Relaxed structures from a DFT study of interstitial Li in Ga7AlAs8 (F-43m)

They can include metastable forms and reference structures, such as a clean host or a free molecule. Learned potentials proposed many of the starting structures, and made any amorphous part.

A periodic cell (Al4As32Ga28Li, charge +1), relaxed in r2SCAN:
65
Lattice="0 11.3396 0 -11.3396 0 0 0 0 11.3396" pbc="T T T"
Al -5.658 0.009 0.041
Ga -8.515 2.822 0.01
Ga -2.848 2.824 0.007
Al -0.047 5.615 0.045
Ga -5.679 5.654 0.012
Ga -2.845 8.489 0.01
Ga -0.015 11.332 0.012
Ga -8.521 8.492 0.057
As -7.1 1.411 1.428
As -1.429 1.41 1.425
As -9.925 4.234 1.431
As -4.261 4.241 1.428
As -7.091 7.07 1.433
As -1.432 7.08 1.429
As -9.943 9.919 1.436
As -4.254 9.908 1.427
Ga -5.677 2.823 2.841
Ga -0.011 2.823 2.844
Ga -8.515 5.657 2.841
Ga -2.849 5.663 2.847
Ga -5.672 8.494 2.839
Ga -0.013 8.489 2.842
Ga -8.517 11.336 2.844
Ga -2.844 11.333 2.841
As -7.085 9.922 4.248
As -9.937 1.402 4.263
As -4.262 1.407 4.259
As -7.101 4.237 4.252
As -1.43 4.241 4.258
As -9.943 7.063 4.255
As -4.269 7.078 4.266
As -1.43 9.908 4.251
Ga -8.514 8.496 5.618
Al -0.044 0.009 5.654
Ga -8.517 2.826 5.668
Ga -2.843 2.823 5.674
Al -5.657 5.622 5.653
Ga -0.015 5.653 5.677
Ga -2.842 8.494 5.669
Ga -5.677 11.335 5.674
As -7.086 1.423 7.084
As -1.43 1.411 7.098
As -9.939 4.233 7.089
As -4.255 4.237 7.098
As -7.078 7.054 7.074
As -1.436 7.071 7.088
As -9.952 9.932 7.076
As -4.251 9.921 7.082
Ga -8.512 0.048 8.509
Ga -5.671 2.826 8.515
Ga -0.013 2.822 8.511
Ga -8.518 5.614 8.515
Ga -2.844 5.658 8.512
Li -8.505 8.485 8.501
Ga -5.622 8.496 8.51
Ga -0.061 8.493 8.518
Ga -2.847 11.337 8.513
As -9.944 1.412 9.941
As -4.266 1.402 9.935
As -7.092 4.233 9.937
As -1.434 4.234 9.922
As -4.258 7.064 9.94
As -7.079 9.931 9.949
As -1.44 9.92 9.941
As -9.968 7.04 9.965

A periodic cell (Al4As32Ga28Li, charge +1), relaxed in r2SCAN with forces of up to 0.11 eV/Å left:
65
Lattice="0 11.3396 0 -11.3396 0 0 0 0 11.3396" pbc="T T T"
Al 0.001 5.663 0.005
Al -5.671 11.334 0.008
As -7.091 1.415 1.411
As -1.404 1.412 1.42
As -9.921 4.245 1.41
As -4.216 4.222 1.382
As -7.109 7.114 1.386
As -1.404 7.101 1.405
As -9.92 9.927 1.419
As -4.235 9.929 1.407
Ga -8.5 0.004 2.835
Ga -2.832 0.003 2.832
Ga -11.33 2.835 2.835
Ga -5.663 2.793 2.833
Ga -8.545 5.673 2.831
Li -5.658 5.651 2.821
Ga -2.782 5.676 2.829
Ga -11.332 8.505 2.832
Ga -5.661 8.55 2.831
As -1.406 9.929 4.237
As -9.934 1.4 4.252
As -4.244 1.409 4.263
As -7.114 4.223 4.281
As -1.409 4.244 4.255
As -9.927 7.091 4.261
As -4.238 7.099 4.286
As -7.093 9.924 4.257
Ga -8.54 2.792 5.702
Ga -2.827 2.831 5.671
Ga -11.337 5.664 5.667
Al -5.676 5.659 5.72
Ga -8.506 8.508 5.673
Ga -2.793 8.537 5.695
Ga -5.669 11.336 5.668
Al -0.004 11.331 5.679
As -7.077 1.41 7.094
As -1.413 1.418 7.086
As -4.238 4.242 7.092
As -9.924 4.255 7.091
As -7.092 7.096 7.091
As -1.406 7.081 7.09
As -9.918 9.924 7.087
As -4.252 9.923 7.088
Ga -8.506 0 8.504
Ga -2.83 0.002 8.5
Ga -11.334 2.828 8.502
Ga -5.661 2.834 8.504
Ga -8.502 5.673 8.501
Ga -2.831 5.67 8.499
Ga -11.33 8.506 8.502
Ga -5.666 8.503 8.499
As -9.921 1.414 9.923
As -4.262 1.4 9.921
As -7.095 4.242 9.911
As -1.403 4.262 9.908
As -9.932 7.072 9.92
As -4.239 7.097 9.913
As -7.073 9.931 9.91
As -1.412 9.924 9.914
Ga -8.504 2.831 11.336
Ga -2.787 2.792 11.286
Ga -5.665 5.668 11.282
Ga -8.537 8.542 11.289
Ga -2.825 8.512 11.331
Ga -11.335 11.336 11.334

A periodic cell (Al4As32Ga28Li, charge +1), relaxed in r2SCAN:
65
Lattice="0 11.3396 0 -11.3396 0 0 0 0 11.3396" pbc="T T T"
Ga -11.323 0.019 0.027
Al -5.666 0.005 0.018
Ga -8.516 2.829 0.018
Ga -2.829 2.842 0.005
Ga -5.652 5.686 0.027
Al -0.003 5.666 0.016
Ga -8.492 8.52 0
Ga -2.844 8.495 0.02
As -7.074 1.436 1.421
As -1.412 1.429 1.428
As -9.912 4.265 1.429
As -4.241 4.259 1.427
As -7.087 7.099 1.427
As -1.403 7.1 1.426
As -9.911 9.925 1.429
As -4.236 9.936 1.424
Ga -8.51 0.037 2.825
Ga -2.824 0.01 2.845
Ga -11.316 2.827 2.833
Ga -5.661 2.847 2.843
Ga -8.492 5.674 2.847
Ga -2.841 5.696 2.831
Ga -11.338 8.521 2.846
Ga -5.638 8.502 2.824
As -1.454 4.217 4.218
As -7.021 9.992 4.201
As -9.923 1.417 4.277
As -4.245 1.428 4.259
As -7.075 4.262 4.257
As -9.916 7.095 4.271
As -4.254 7.09 4.273
As -1.411 9.933 4.258
Ga -0.063 5.601 5.61
Ga -8.412 8.601 5.581
Ga -5.643 0.028 5.696
Ga -8.493 2.848 5.664
Ga -2.84 2.829 5.693
Al -5.67 5.669 5.681
Ga -2.826 8.518 5.666
Al 0 11.335 5.684
As -7.089 1.429 7.096
As -1.401 1.428 7.096
As -9.909 4.268 7.101
As -4.244 4.266 7.096
Li -9.901 7.108 7.094
As -7.09 7.105 7.09
As -1.407 7.096 7.096
As -9.91 9.911 7.097
As -4.24 9.925 7.098
Ga -8.49 0.002 8.517
Ga -2.843 0.032 8.505
Ga -5.644 2.828 8.504
Ga 0.001 2.849 8.52
Ga -2.825 5.67 8.52
Ga -5.666 8.522 8.519
Ga -8.42 5.62 8.591
Ga -0.072 8.585 8.59
As -9.921 1.419 9.925
As -4.254 1.42 9.944
As -1.413 4.26 9.935
As -9.927 7.09 9.933
As -4.252 7.09 9.926
As -7.075 9.934 9.933
As -7.039 4.216 9.974
As -1.46 9.974 9.977

A periodic cell (Al4As32Ga28Li, charge +1), relaxed in r2SCAN:
65
Lattice="0 11.3396 0 -11.3396 0 0 0 0 11.3396" pbc="T T T"
Ga -11.325 0.003 0.007
Ga -8.493 2.844 0.01
Ga -2.782 2.881 0.035
Al -11.332 5.666 0.017
Ga -5.657 5.673 0.006
Ga -8.527 8.473 0.038
Ga -2.817 8.508 0.011
Al -5.661 11.336 0.057
As -7.079 1.433 1.429
As -1.398 1.421 1.427
As -9.904 4.261 1.425
As -4.239 4.265 1.43
As -7.065 7.089 1.43
As -1.399 7.096 1.424
As -9.909 9.934 1.43
As -4.229 9.92 1.431
Ga -8.489 0.012 2.843
Ga -2.821 0.008 2.838
Ga -11.32 2.844 2.838
Ga -5.655 2.842 2.837
Ga -8.494 5.679 2.841
Ga -2.814 5.683 2.841
Ga -11.323 8.508 2.84
Ga -5.651 8.51 2.843
As -7.061 4.269 4.248
As -1.394 9.94 4.248
As -9.922 1.411 4.259
As -4.231 1.432 4.253
As -1.399 4.26 4.253
As -9.91 7.092 4.26
As -4.25 7.079 4.26
As -7.08 9.921 4.252
Ga -5.649 0.006 5.628
Ga -8.531 2.885 5.624
Ga -2.777 8.472 5.626
Al -11.327 0 5.684
Ga -2.813 2.846 5.669
Ga -11.325 5.674 5.672
Al -5.658 5.671 5.686
Ga -8.492 8.508 5.674
As -1.394 1.435 7.083
As -7.103 1.453 7.06
As -9.91 4.265 7.099
As -4.225 4.263 7.084
As -7.079 7.091 7.088
As -1.395 7.09 7.097
As -9.909 9.921 7.089
As -4.204 9.899 7.068
Ga -8.533 0.008 8.511
Li -5.641 0.029 8.469
Ga -2.77 0.012 8.513
Ga -11.322 2.841 8.508
Ga -5.653 2.887 8.508
Ga -8.491 5.683 8.514
Ga -2.821 5.681 8.509
Ga -11.319 8.509 8.513
Ga -5.653 8.469 8.512
As -9.916 1.429 9.939
As -7.082 4.264 9.934
As -1.397 4.266 9.914
As -9.923 7.078 9.932
As -4.232 7.086 9.94
As -1.395 9.918 9.936
As -4.227 1.437 9.965
As -7.098 9.903 9.955

A periodic cell (Al8As64Ga56Li, charge +1), relaxed in r2SCAN:
129
Lattice="-11.3396 0 11.3396 0 11.3396 11.3396 -11.3396 11.3396 0" pbc="T T T"
Ga -0.002 0.004 0.002
Ga -5.666 5.667 0.004
Ga -8.506 8.505 0.063
As -1.418 1.417 1.419
As -4.251 4.251 1.42
As -7.078 7.077 1.432
As -9.933 9.933 1.435
Ga -8.51 5.665 2.844
Ga -11.345 8.5 2.845
Ga -8.5 11.347 2.845
As -4.253 1.418 4.253
As -7.085 4.255 4.254
As -1.419 4.251 4.251
As -9.922 7.087 4.256
As -4.255 7.085 4.255
As -12.755 9.926 4.254
As -7.087 9.922 4.255
As -9.926 12.756 4.255
Ga -5.668 0.002 5.668
Ga -8.509 2.844 5.663
Ga -11.34 5.67 5.669
Al -5.672 5.671 5.672
Ga -0.003 5.667 5.666
Ga -14.164 8.5 5.663
Ga -8.505 8.506 5.675
Al -11.338 11.337 5.672
Ga -5.67 11.34 5.67
Ga -14.175 14.175 5.674
Ga -8.5 14.166 5.664
As -7.077 1.433 7.078
As -9.922 4.256 7.088
As -4.254 4.255 7.085
As -12.754 7.087 7.088
As -7.086 7.087 7.085
As -1.432 7.078 7.078
As -15.574 9.932 7.078
As -9.922 9.924 7.087
As -4.255 9.922 7.087
As -12.754 12.756 7.083
As -7.087 12.754 7.087
As -9.933 15.576 7.077
Ga -8.504 0.06 8.504
Ga -11.345 2.844 8.5
Ga -5.663 2.844 8.51
Ga -14.166 5.665 8.5
Ga -8.504 5.677 8.505
Ga -2.844 5.665 8.51
Ga -16.947 8.506 8.504
Ga -11.334 8.506 8.505
Ga -5.675 8.506 8.505
Ga -0.062 8.505 8.507
Ga -14.164 11.348 8.51
Ga -8.505 11.336 8.505
Ga -2.845 11.347 8.5
Ga -11.346 14.165 8.51
Ga -8.506 16.946 8.506
As -9.931 1.432 9.931
As -12.755 4.255 9.924
As -7.088 4.256 9.922
As -15.578 7.078 9.932
As -9.924 7.087 9.924
As -4.256 7.088 9.922
As -18.406 9.943 9.946
As -12.755 9.922 9.923
As -7.087 9.924 9.922
As -1.435 9.933 9.933
As -15.589 12.761 9.923
As -9.922 12.755 9.923
As -4.255 12.755 9.926
As -12.76 15.591 9.921
As -7.077 15.576 9.933
As -9.944 18.404 9.945
Ga -8.5 2.844 11.345
Al -11.338 5.671 11.338
Ga -5.669 5.67 11.34
Ga -14.166 8.509 11.346
Ga -8.505 8.505 11.334
Ga -2.845 8.5 11.346
Ga -11.34 11.34 11.339
Al -5.672 11.337 11.338
Ga -14.174 14.176 11.344
Ga -8.51 14.166 11.346
Al -16.982 11.368 11.368
Al -11.369 16.981 11.369
As -9.924 4.255 12.755
As -12.754 7.085 12.754
As -7.087 7.087 12.754
As -15.589 9.922 12.76
As -9.923 9.922 12.755
As -4.254 9.926 12.755
As -18.428 12.761 12.76
As -12.757 12.756 12.757
As -7.083 12.756 12.754
As -15.593 15.592 12.757
As -9.921 15.591 12.76
As -12.76 18.429 12.76
Ga -14.174 5.675 14.175
Ga -8.5 5.665 14.166
Ga -17.003 8.51 14.183
Ga -11.346 8.509 14.166
Ga -5.663 8.5 14.164
Ga -14.175 11.344 14.175
Ga -8.51 11.347 14.165
Ga -22.674 14.175 14.174
Ga -17.006 14.175 14.175
Ga -11.344 14.176 14.173
Ga -5.674 14.175 14.175
Ga -14.174 17.006 14.174
Ga -14.175 22.676 14.175
As -9.931 7.079 15.578
As -12.76 9.922 15.589
As -7.077 9.933 15.574
As -15.593 12.757 15.593
As -9.923 12.761 15.589
As -18.429 15.59 15.589
As -12.757 15.592 15.593
As -15.589 18.427 15.589
Ga -8.504 8.506 16.947
Ga -14.183 8.509 17.004
Al -11.368 11.368 16.982
Ga -14.175 14.175 17.006
Al -16.981 16.981 16.981
As -9.946 9.944 18.405
As -12.76 12.761 18.428
As -15.589 15.59 18.428
As -18.405 18.403 18.405
Ga -17.003 14.166 19.839
Li -19.836 19.84 19.836
Ga -14.173 14.175 22.675

A periodic cell (Al4As32Ga28Li, charge +1), relaxed in r2SCAN:
65
Lattice="0 11.3396 0 -11.3396 0 0 0 0 11.3396" pbc="T T T"
Ga -5.675 5.675 0.001
Ga -11.338 11.338 -0.001
As -7.135 1.371 1.372
As -1.412 1.417 1.412
As -9.916 4.254 1.422
As -4.245 4.252 1.42
As -7.087 7.091 1.412
As -1.361 7.144 1.363
As -9.915 9.923 1.411
As -4.248 9.92 1.421
Ga -5.739 2.758 2.749
Ga -2.824 0.001 2.824
Ga -11.332 2.826 2.826
Ga -8.493 5.675 2.828
Ga -2.751 5.756 2.751
Ga -11.317 8.522 2.846
Ga -5.666 8.496 2.829
Ga -8.518 11.326 2.852
Li -4.22 4.197 4.24
As -7.064 4.253 4.249
As -1.42 4.252 4.246
As -1.421 9.92 4.248
As -9.927 1.415 4.26
As -4.252 1.417 4.253
As -9.92 7.077 4.252
As -4.26 7.058 4.26
As -7.078 9.917 4.251
Ga -5.677 0 5.678
Ga -8.496 2.83 5.666
Ga -2.747 2.755 5.741
Al -5.75 5.74 5.749
Ga -0.001 5.675 5.677
Ga -8.519 8.519 5.66
Ga -2.83 8.496 5.666
Al -11.331 11.318 5.663
As -7.091 1.416 7.089
As -1.37 1.369 7.138
As -9.916 4.251 7.079
As -4.248 4.252 7.063
As -7.136 7.134 7.136
As -1.413 7.092 7.088
As -9.919 9.924 7.089
As -4.25 9.917 7.079
Ga -11.32 2.847 8.518
Ga -5.667 2.829 8.495
Ga -8.521 5.661 8.522
Ga -2.828 5.675 8.493
Ga -11.331 8.504 8.502
Ga -5.66 8.519 8.519
Ga -8.503 11.338 8.505
Ga -2.852 11.326 8.52
As -9.923 1.411 9.923
As -4.26 1.416 9.927
As -7.078 4.251 9.917
As -1.422 4.253 9.915
As -9.929 7.084 9.93
As -4.252 7.078 9.92
As -7.088 9.922 9.92
As -1.41 9.923 9.916
Ga -8.517 2.846 11.321
Ga -2.826 2.827 11.332
Al -11.328 5.65 11.328
Ga -8.502 8.504 11.331
Ga -2.845 8.522 11.318
Al -5.664 11.319 11.331

A periodic cell (Al4As32Ga28Li, charge +1), relaxed in HSE06:
65
Lattice="0 11.3396 0 -11.3396 0 0 0 0 11.3396" pbc="T T T"
Al -5.658 0.009 0.041
Ga -8.515 2.822 0.01
Ga -2.848 2.824 0.007
Al -0.047 5.615 0.045
Ga -5.679 5.654 0.012
Ga -2.845 8.489 0.01
Ga -0.015 11.332 0.012
Ga -8.521 8.492 0.057
As -7.1 1.411 1.428
As -1.429 1.41 1.425
As -9.925 4.234 1.431
As -4.261 4.241 1.428
As -7.091 7.07 1.433
As -1.432 7.08 1.429
As -9.943 9.919 1.436
As -4.254 9.908 1.427
Ga -5.677 2.823 2.841
Ga -0.011 2.823 2.844
Ga -8.515 5.657 2.841
Ga -2.849 5.663 2.847
Ga -5.672 8.494 2.839
Ga -0.013 8.489 2.842
Ga -8.517 11.336 2.844
Ga -2.844 11.333 2.841
As -7.085 9.922 4.248
As -9.937 1.402 4.263
As -4.262 1.407 4.259
As -7.101 4.237 4.252
As -1.43 4.241 4.258
As -9.943 7.063 4.255
As -4.269 7.078 4.266
As -1.43 9.908 4.251
Ga -8.514 8.496 5.618
Al -0.044 0.009 5.654
Ga -8.517 2.826 5.668
Ga -2.843 2.823 5.674
Al -5.657 5.622 5.653
Ga -0.015 5.653 5.677
Ga -2.842 8.494 5.669
Ga -5.677 11.335 5.674
As -7.086 1.423 7.084
As -1.43 1.411 7.098
As -9.939 4.233 7.089
As -4.255 4.237 7.098
As -7.078 7.054 7.074
As -1.436 7.071 7.088
As -9.952 9.932 7.076
As -4.251 9.921 7.082
Ga -8.512 0.048 8.509
Ga -5.671 2.826 8.515
Ga -0.013 2.822 8.511
Ga -8.518 5.614 8.515
Ga -2.844 5.658 8.512
Li -8.505 8.485 8.501
Ga -5.622 8.496 8.51
Ga -0.061 8.493 8.518
Ga -2.847 11.337 8.513
As -9.944 1.412 9.941
As -4.266 1.402 9.935
As -7.092 4.233 9.937
As -1.434 4.234 9.922
As -4.258 7.064 9.94
As -7.079 9.931 9.949
As -1.44 9.92 9.941
As -9.968 7.04 9.965

A periodic cell (Al4As32Ga28Li, net moment 1 μB), relaxed in HSE06:
65
Lattice="0 11.3396 0 -11.3396 0 0 0 0 11.3396" pbc="T T T"
Al -5.658 0.01 0.04
Ga -8.515 2.823 0.012
Ga -2.851 2.819 0.011
Al -0.048 5.619 0.046
Ga -5.678 5.652 0.013
Ga -2.847 8.492 0.012
Ga -0.016 11.33 0.013
Ga -8.525 8.486 0.063
As -7.1 1.41 1.428
As -1.425 1.412 1.422
As -9.927 4.236 1.43
As -4.256 4.244 1.423
As -7.085 7.07 1.43
As -1.432 7.081 1.429
As -9.939 9.925 1.433
As -4.257 9.91 1.427
Ga -5.677 2.824 2.841
Ga -0.015 2.818 2.848
Ga -8.516 5.655 2.842
Ga -2.852 5.657 2.849
Ga -5.676 8.489 2.844
Ga -0.015 8.492 2.843
Ga -8.519 11.331 2.847
Ga -2.845 11.333 2.842
As -9.94 7.067 4.249
As -7.081 9.925 4.245
As -9.934 1.404 4.261
As -4.259 1.411 4.257
As -7.1 4.238 4.254
As -1.427 4.244 4.254
As -4.266 7.077 4.263
As -1.43 9.909 4.253
Ga -8.515 8.495 5.62
Al -0.044 0.01 5.655
Ga -8.521 2.82 5.673
Ga -2.844 2.824 5.676
Al -5.657 5.623 5.654
Ga -0.017 5.652 5.675
Ga -2.847 8.489 5.673
Ga -5.678 11.333 5.675
As -7.084 1.424 7.081
As -1.43 1.411 7.098
As -9.937 4.236 7.082
As -4.257 4.239 7.098
As -7.076 7.054 7.072
As -1.433 7.071 7.083
As -9.955 9.932 7.075
As -4.248 9.924 7.078
Ga -8.515 0.046 8.511
Ga -5.676 2.82 8.518
Ga -0.013 2.824 8.511
Ga -8.524 5.604 8.521
Ga -2.845 5.655 8.513
Li -8.508 8.489 8.504
Ga -5.624 8.495 8.51
Ga -0.067 8.486 8.523
Ga -2.85 11.331 8.516
As -9.94 1.418 9.938
As -4.263 1.404 9.931
As -7.085 4.235 9.936
As -1.432 4.236 9.923
As -4.252 7.068 9.936
As -1.437 9.925 9.937
As -9.966 7.044 9.963
As -7.078 9.931 9.951

A periodic cell (Al4As32Ga28Li, charge +1), relaxed in DD-RSH-CAM:
65
Lattice="0 11.3396 0 -11.3396 0 0 0 0 11.3396" pbc="T T T"
Al -5.66 0.008 0.038
Ga -8.516 2.823 0.011
Ga -2.849 2.82 0.007
Al -0.045 5.622 0.041
Ga -5.679 5.654 0.013
Ga -2.844 8.492 0.011
Ga -0.017 11.331 0.014
Ga -8.518 8.491 0.062
As -7.097 1.407 1.423
As -1.429 1.41 1.427
As -9.932 4.239 1.427
As -4.261 4.241 1.425
As -7.088 7.069 1.436
As -1.43 7.074 1.427
As -9.941 9.92 1.434
As -4.262 9.91 1.424
Ga -5.676 2.824 2.84
Ga -0.01 2.821 2.847
Ga -8.516 5.656 2.842
Ga -2.849 5.657 2.846
Ga -5.673 8.494 2.845
Ga -0.015 8.492 2.84
Ga -8.518 11.338 2.842
Ga -2.844 11.331 2.841
As -7.088 9.926 4.247
As -9.938 1.4 4.27
As -4.26 1.409 4.257
As -7.096 4.242 4.257
As -1.428 4.241 4.259
As -9.945 7.065 4.251
As -4.27 7.07 4.267
As -1.427 9.91 4.258
Ga -8.513 8.495 5.614
Al -0.041 0.007 5.657
Ga -8.515 2.825 5.67
Ga -2.844 2.824 5.673
Al -5.659 5.626 5.656
Ga -0.015 5.654 5.676
Ga -2.847 8.494 5.67
Ga -5.674 11.334 5.671
As -7.084 1.417 7.081
As -1.426 1.407 7.094
As -9.942 4.231 7.087
As -4.26 4.242 7.094
As -7.077 7.055 7.075
As -1.439 7.069 7.085
As -9.951 9.931 7.076
As -4.25 9.926 7.085
Ga -8.513 0.051 8.51
Ga -5.674 2.825 8.512
Ga -0.014 2.823 8.514
Ga -8.519 5.605 8.516
Ga -2.845 5.656 8.513
Li -8.506 8.488 8.502
Ga -5.617 8.495 8.51
Ga -0.065 8.491 8.515
Ga -2.845 11.338 8.515
As -9.944 1.413 9.942
As -4.273 1.4 9.934
As -7.089 4.232 9.939
As -1.431 4.239 9.929
As -4.255 7.065 9.942
As -7.079 9.93 9.948
As -1.437 9.92 9.938
As -9.965 7.046 9.962

A periodic cell (Al4As32Ga28Li, net moment 1 μB), relaxed in DD-RSH-CAM with forces of up to 0.12 eV/Å left:
65
Lattice="0 11.3396 0 -11.3396 0 0 0 0 11.3396" pbc="T T T"
Al -5.658 0.011 0.039
Ga -8.515 2.823 0.013
Ga -2.852 2.818 0.012
Al -0.048 5.62 0.045
Ga -5.678 5.653 0.013
Ga -2.847 8.492 0.013
Ga -0.016 11.33 0.013
Ga -8.526 8.485 0.064
As -7.095 1.404 1.423
As -1.425 1.412 1.421
As -9.933 4.24 1.425
As -4.256 4.245 1.423
As -7.085 7.07 1.43
As -1.428 7.075 1.425
As -9.939 9.925 1.433
As -4.263 9.915 1.423
Ga -5.678 2.824 2.841
Ga -0.015 2.817 2.849
Ga -8.516 5.654 2.842
Ga -2.853 5.656 2.85
Ga -5.677 8.488 2.845
Ga -0.016 8.492 2.842
Ga -8.52 11.331 2.848
Ga -2.845 11.332 2.842
As -9.939 7.069 4.247
As -7.08 9.925 4.245
As -9.937 1.4 4.264
As -4.258 1.413 4.255
As -7.096 4.243 4.26
As -1.426 4.244 4.254
As -4.269 7.074 4.266
As -1.425 9.914 4.26
Ga -8.515 8.495 5.62
Al -0.044 0.011 5.654
Ga -8.521 2.819 5.673
Ga -2.844 2.824 5.676
Al -5.657 5.624 5.654
Ga -0.017 5.652 5.675
Ga -2.848 8.488 5.674
Ga -5.678 11.333 5.675
As -7.083 1.423 7.081
As -1.426 1.404 7.093
As -9.937 4.237 7.081
As -4.264 4.243 7.093
As -7.072 7.048 7.068
As -1.432 7.071 7.082
As -9.961 9.936 7.07
As -4.248 9.925 7.077
Ga -8.515 0.045 8.511
Ga -5.676 2.819 8.519
Ga -0.014 2.824 8.511
Ga -8.525 5.603 8.522
Ga -2.844 5.654 8.512
Li -8.508 8.489 8.504
Ga -5.625 8.495 8.51
Ga -0.068 8.486 8.524
Ga -2.851 11.331 8.517
As -9.939 1.419 9.937
As -4.267 1.401 9.934
As -7.085 4.236 9.936
As -1.427 4.241 9.929
As -4.251 7.069 9.935
As -1.436 9.925 9.937
As -9.969 7.041 9.966
As -7.074 9.936 9.957
